{"compound": "clean (110) facet of Mo", "system": "reaction MoOCl4 → MoOCl3* + Cl* at a full inhibitor layer of pyridine (bound by pyridine → C5H4N* + ½ H2; 4.6 per nm²), less one molecule per cell,, in-plane cell area 1.54 nm², pressure of the gas 10 Pa", "method": "transition-state theory on rev-vdW-DF2//r2SCAN+rVV10", "remark": "not checked against measurements; from a constrained structure, not a true saddle; the inhibitors move aside, over an unknown barrier; with estimated vibrations", "log k_b (base 10, backward reaction, s⁻¹) at 400 °C": 12.3, "log10 of the reaction probability at 400 °C": 0.0}
{"compound": "Si dangling bond (backed by two N and one O) with added Cl near the interface of Si4O5N2 on Si(001)", "system": "1.9 Å deep in a-Si4O5N2, measured from interface 1", "method": "DFT-HSE06", "remark": "one site in one model; the site was built around H, so may be tight; a lower structure may be missing; not checked against measurements", "reaction energy ΔE for passivation with a reservoir of Cl2 molecules (Fermi level in the middle of the silicon band gap, negative when exothermic) [eV]": -2.48, "defect passivation energy with HCl as the reactant and 1/2 H2 as the byproduct (Fermi energy at the center of the silicon bandgap, negative if exothermic) [eV]": -1.50}
{"compound": "gas-phase reaction GaCl2(NEt2) → GaCl2 + NEt2", "method": "r2SCAN-D4//PBE0-D3(BJ)", "remark": "not checked against measurements", "bond dissociation enthalpy, ΔH_298 [kJ mol⁻¹]": 279.3}
{"compound": "amorphous indium-zinc oxide (1:1 In:Zn)", "system": "O atom (bonded to 1 In and 3 Zn; 2.68 Å from the defect) at an O vacancy holding two H (charge 0; as two H on metals; the missing O was bonded to 3 In and 1 Zn; nearest metals Zn at 1.9 Å, In at 2.1 Å, In at 2.2 Å, In at 2.7 Å and Zn at 3.2 Å)", "method": "LAK on r2SCAN geometries", "remark": "such values missed their lab check; a learned potential made the glass", "¹⁷O quadrupole coupling C_Q (eQV_zz/h) [MHz]": -1.45}
{"compound": "amorphous Si3N4 with surface concentrations [F] = 4.3 nm⁻² and [NH] = 4.3 nm⁻²", "system": "etch step (*N)3SiF + H2O(g) → (*N)2SiF(OH) + *NH (H2O breaking the Si-N back bond), site: Si, initial bonds: F 1.58 Å, N 1.73 Å, N 1.77 Å, N 1.80 Å, bond broken: 1.80 Å, cell area: 1.16 nm²", "method": "HSE06-D3(BJ)//r2SCAN+rVV10", "remark": "one patch of a glass that a learned potential made; one site of one small amorphous model; the surface is metastable, as it has a lower form", "theoretical gap between the highest occupied and lowest unoccupied levels of the thin slab before reaction, including surface states [eV]": 4.97, "highest occupied level of the slab relative to the vacuum level before reaction [eV]": -6.93, "lowest unoccupied level of the slab relative to the vacuum level before reaction [eV]": -1.96, "theoretical transition-state bandgap of the thin slab with surface states [eV]": 5.07}
{"compound": "otherwise H-covered 4H-SiC(0001) with bilayer steps", "system": "reaction SiH2Cl* + H* → SiH2* + HCl(g) (elimination from an adsorbed fragment; the group's Cl leaves with the other site's H, and its Si atom bonds to that site) at two neighbouring atoms of a step's edge (C-SiH2Cl and C-H), 2.62 nm² cell", "method": "rev-vdW-DF2//r2SCAN+rVV10", "remark": "not checked against measurements; a higher saddle may lie on the way; the reference surface relaxed to a lower form; the saddle covers only part of the step", "activation energy [eV]": 3.19, "reverse barrier from the adsorbed products [eV]": 0.31}
{"compound": "neutral complex [TiCl4(H2O)2] in water", "system": "octahedral, S = 0", "method": "B3LYP-D4/C-PCM with no outer waters", "internuclear distance between the most positively charged H and the O bonded to it [Å]": 0.972, "zero point energy E_ZP [kJ mol⁻¹]": 142.1, "number of atoms directly bonded to the titanium atom": 6}
{"compound": "intermetallic NiAl", "space_group": "Pm-3m, No. 221", "system": "relaxed [100] tensile loading at a fixed hydrostatic pressure of 4 GPa, with the pressurized crystal as the stress and strain reference", "method": "DFT-PBEsol", "remark": "not checked against measurements; in r2SCAN an instability sets in before the peak", "ideal tensile strength σ_ideal at the first Cauchy stress maximum [GPa]": 46.9, "engineering strain corresponding to the ideal tensile strength [%]": 60}
{"compound": "interstitial Ir in amorphous Pd78Cu6Si16", "system": "relaxation started from the biggest holes in the network, averaged over sites", "method": "PBEsol on r2SCAN geometries", "remark": "not checked against measurements; a learned potential made the glass", "E_sol (ref. bulk Ir) [eV]": 1.14, "saddle-point energy of the lowest-barrier hop relative to bulk Ir [eV]": 2.19}
{"compound": "BPSG (Si28B6P4O75 model, Si:B:P = 14:3:2)", "system": "one Kr atom, at one supercell's bottleneck, ringed by 5 Si, 2 B and 7 O atoms and centred 2.01 Å from the nearest atom of the empty host, with a closest Kr–O contact of 2.63 Å", "method": "transition-state theory on r2SCAN+rVV10", "remark": "not checked against measurements; the glass is a bond-switching model; bonds of the glass change; counted from a lower form of the glass; uncertain by an order of magnitude or more; a real film may be far more permeable", "cell-specific log10 permeability (mol/(m s Pa), dilute gas, T = 25 °C)": -51.7, "cell-specific log10 permeability (mol/(m s Pa), dilute gas, T = 200 °C)": -37.9, "cell-specific log10 permeability (mol/(m s Pa), dilute gas, T = 400 °C)": -30.9, "cell-specific log10 permeability (mol/(m s Pa), dilute gas, T = 900 °C)": -23.7}
{"compound": "Cu in place of one Si atom 1.9 Å below the Si-terminated PtSi(011) surface", "system": "axes b < a < c", "method": "rev-vdW-DF2", "vertical offset of Cu above the highest atoms of the clean substrate [Å]": -2.00, "Cu offset from the lattice site [Å]": 0.16, "minimum Cu–Si interatomic distance [Å]": 2.45, "minimum Cu–Pt interatomic distance [Å]": 2.54, "AIM atomic charge q_Cu [e]": 0.17, "maximum host-atom displacement [Å]": 0.46}
{"compound": "Rh", "space_group": "Fm-3m", "system": "P on Rh's site", "method": "RPBE", "remark": "not checked against measurements", "relative formation energy of P (most stable site = 0) [eV]": 0.00}